La2Cu2AsP (space group C2/m); vdW-DF-cx (remark: doubtful: it includes the strain energy of another functional's geometry); excess enthalpy over a mechanical mixture of P63/mmc LaCuP and P63/mmc LaCuAs 1.343 meV atom⁻¹